Simulation summary

Ti<sub>3</sub>MoGa<sub>2</sub> [P4/mmm]; HSEsol; electronic density of states near the Fermi level (within about 0.4 eV) 0.412 states/eV per atom
NiCu<sub>7</sub>Zn<sub>4</sub> [P-1], neutral missing Cu atom (V<sub>Cu</sub>) (next to 6 Cu and 6 Zn), periodic cell with 24 atoms; DFT-LDA; electronic density of states near the Fermi level (within about 0.4 eV) 0.339 states/eV per atom
Ta<sub>2</sub>NbWS<sub>8</sub> [P3m1], neutral missing Nb atom (V<sub>Nb</sub>), periodic cell with 48 atoms; r²SCAN+rVV10; electronic density of states near the Fermi level (within about 0.4 eV) 0.448 states/eV per atom
Zr<sub>2</sub>CuS<sub>4</sub> [I4<sub>1</sub>/amd], substitutional Cd impurity at the Cu site (Cd<sub>Cu</sub>), substitution level 1/4; r²SCAN; electronic density of states near the Fermi level (within about 0.4 eV) 0.400 states/eV per atom
TiRh<sub>2</sub>Al<sub>8</sub> [Immm], neutral missing Rh atom (V<sub>Rh</sub>), periodic cell with 33 atoms; DFT-LDA; electronic density of states near the Fermi level (within about 0.4 eV) 0.358 states/eV per atom
Au<sub>6</sub>InSn<sub>3</sub> [Cmc2<sub>1</sub>]; optPBE-vdW; electronic density of states near the Fermi level (within about 0.4 eV) 0.357 states/eV per atom
WPt<sub>6</sub>Ni [P4/mmm], substitutional Au impurity at the Pt site (Au<sub>Pt</sub>) (next to 8 Pt and 4 W), substitution level 1/24; HISS; electronic density of states near the Fermi level (within about 0.4 eV) 0.365 states/eV per atom; spin polarization P close to the Fermi level -23.60 %; M<sub>tot</sub> per cell 5.346 Bohr magnetons; maximum local spin moment 0.989 Bohr magnetons
Zr2Ti3VC6 [P4/mmm], Ta substituting for Zr, 1 in 8; HSE; electronic density of states near the Fermi level (within about 0.4 eV) 0.196 states/eV per atom
In<sub>4</sub>Sn [C2/m], substitutional Pb impurity at the Sn site (Pb<sub>Sn</sub>), substitution level 1/6; r²SCAN; electronic density of states near the Fermi level (within about 0.4 eV) 0.444 states/eV per atom
BaZnAl<sub>3</sub> [I4mm], substitutional Sn impurity at the Al site (Sn<sub>Al</sub>) (5-fold site), substitution level 1/15; mTASK; electronic density of states near the Fermi level (within about 0.4 eV) 0.261 states/eV per atom
B2 TiRu, substitutional Mn impurity at the Ti site (Mn<sub>Ti</sub>), dopant: Mn, 25%; MS2; electronic density of states near the Fermi level (within about 0.4 eV) 0.401 states/eV per atom; spin polarization P close to the Fermi level 42.41 %; M<sub>tot</sub> per cell 3.406 Bohr magnetons; maximum local spin moment 3.314 Bohr magnetons
YRh<sub>4</sub>Ge<sub>2</sub> [P4<sub>2</sub>/mnm]; HSE12; electronic density of states near the Fermi level (within about 0.4 eV) 0.398 states/eV per atom
ScPd<sub>14</sub>Ag [P4/mmm], neutral missing Pd atom (V<sub>Pd</sub>) (site 1 of 5), periodic cell with 32 atoms; BEEF-vdW; electronic density of states near the Fermi level (within about 0.4 eV) 1.157 states/eV per atom
Zr<sub>2</sub>IrNi<sub>3</sub>Si<sub>4</sub> [P-4m2], substitutional Ta impurity at the Zr site (Ta<sub>Zr</sub>), substitution level 1/8; vdW-DF-cx; electronic density of states near the Fermi level (within about 0.4 eV) 0.400 states/eV per atom
Sn<sub>2</sub>Si<sub>5</sub>C [Pm], substitutional Al impurity at the C site (Al<sub>C</sub>), substitution level 1/4; r²SCAN; electronic density of states near the Fermi level (within about 0.4 eV) 0.159 states/eV per atom
HfCoSi [Pnma]; DFT-LDA; electronic density of states near the Fermi level (within about 0.4 eV) 0.690 states/eV per atom
BaMg<sub>2</sub>Au [R3m]; DFT-LDA; electronic density of states near the Fermi level (within about 0.4 eV) 0.734 states/eV per atom
Fe<sub>2</sub>PtPdSiGe [P4mm]; r²SCAN; electronic density of states near the Fermi level (within about 0.4 eV) 0.616 states/eV per atom; spin polarization P close to the Fermi level -59.02 %; maximum local spin moment 2.351 Bohr magnetons
Ti3Nb2MoSi2 [C2]; GGA-PBEsol; electronic density of states near the Fermi level (within about 0.4 eV) 1.147 states/eV per atom; mixing energy relative to Nb<sub>5</sub>MoSi<sub>2</sub> and Ti<sub>5</sub>MoSi<sub>2</sub> in the P-4m2 structure -3.643 meV/atom
Ru11Rh3 [P3m1], Ag substituting for Ru (site 11 of 11), 9.09% Ag; GGA-PBEsol; electronic density of states near the Fermi level (within about 0.4 eV) 0.916 states/eV per atom
Sr<sub>5</sub>Pd<sub>2</sub>Sn [Fmmm], substitutional Pb impurity at the Sn site (Pb<sub>Sn</sub>), substitution level 1/4; GGA-PBEsol; electronic density of states near the Fermi level (within about 0.4 eV) 0.561 states/eV per atom
Ti<sub>2</sub>Ag [I4/mmm], substitutional Ir impurity at the Ti site (Ir<sub>Ti</sub>), substitution level 1/18; BEEF-vdW; electronic density of states near the Fermi level (within about 0.4 eV) 0.891 states/eV per atom
La<sub>2</sub>ScIr<sub>4</sub>Sb<sub>3</sub> [C222]; optB88-vdW; electronic density of states near the Fermi level (within about 0.4 eV) 0.636 states/eV per atom
Pt<sub>2</sub>CoNiGa<sub>2</sub> [P-1]; HSE; electronic density of states near the Fermi level (within about 0.4 eV) 0.257 states/eV per atom; spin polarization P close to the Fermi level -7.04 %; maximum local spin moment 1.901 Bohr magnetons
TaRuP [Pnma], neutral missing Ta atom (V<sub>Ta</sub>), periodic cell with 24 atoms; HSE; electronic density of states near the Fermi level (within about 0.4 eV) 0.344 states/eV per atom
BaCa<sub>2</sub>LaNi [P4/mmm]; r²SCAN+SOC; electronic density of states near the Fermi level (within about 0.4 eV) 0.893 states/eV per atom
NbW<sub>3</sub>S<sub>6</sub>Se<sub>2</sub> [P-6m2], neutral missing W atom (V<sub>W</sub>) (site 2 of 2), periodic cell with 36 atoms; vdW-DF3-opt1; electronic density of states near the Fermi level (within about 0.4 eV) 0.289 states/eV per atom
MoP2 [Cmc21], As substituting for P (5-fold site), 12.5% As; DFT-LDA; electronic density of states near the Fermi level (within about 0.4 eV) 0.193 states/eV per atom
La<sub>2</sub>IrGe<sub>3</sub> [Fmmm], substitutional Pd impurity at the Ir site (Pd<sub>Ir</sub>), substitution level 1/4; HSE; electronic density of states near the Fermi level (within about 0.4 eV) 0.319 states/eV per atom
W<sub>3</sub>P [I-42m], substitutional Se impurity at the P site (Se<sub>P</sub>), dopant: Se, 25%; HSE; electronic density of states near the Fermi level (within about 0.4 eV) 0.500 states/eV per atom
SrCuBi [P-6m2], substitutional Sn impurity at the Bi site (Sn<sub>Bi</sub>), substitution level 1/8; HSE (remark: doubtful); electronic density of states near the Fermi level (within about 0.4 eV) 0.176 states/eV per atom
Au<sub>8</sub>ZnAl<sub>2</sub> [P-1]; r²SCAN; electronic density of states near the Fermi level (within about 0.4 eV) 0.230 states/eV per atom